crystal; symmetry; functional; elastic stiffness c44 [GPa]; Poisson's ratio νH in the Hill approximation; aggregate compressional wave velocity VP [km s⁻¹]; vt (polycrystal) [km s⁻¹]; elastic-constant Debye temperature TD [K]
HfWCSi; R3m, rhombohedral; PET-MAD-S 1.6 (machine-learned potential); 85.81; 0.303; 5.178; 2.752; 379.6